Calculated properties

RPBE ΔSCF on r2SCAN+rVV10 geometries gives a surface Ti atom (bonded to H and 7 Si, and to C and Ga of the adsorbate; level with the adsorbate-free surface's top heavy atom) beside reacted GaEt3 (split into C4H10Ga (on Si and Ti) and C2H5 (on Si and Ti)) on bare C54-TiSi2(001) (coverage 0.64 per nm²) (remark: its lab check passed, but had no case like this; the thin slab distorts; the surface is metastable, as it has a lower form; its calibration, in a metal, may not carry over; other products may be lower) a Ti 2p3/2 core-level binding energy relative to E<sub>F</sub> (calibrated against one experimental peak) of 453.84 eV.
r2SCAN ΔSCF on r2SCAN+rVV10 geometries gives a surface Ti atom (bonded to 5 N, and to O of the adsorbate; 0.1 Å below the adsorbate-free surface's top heavy atom) beside intact adsorbed AlMe2(OiPr) on pristine TiN(100) (surface coverage 0.86 nm⁻²) (remark: its lab check passed, but had no case like this; its calibration, in a metal, may not carry over) a Ti 2p3/2 core-level binding energy relative to E<sub>F</sub> (calibrated against one experimental peak) of 454.93 eV.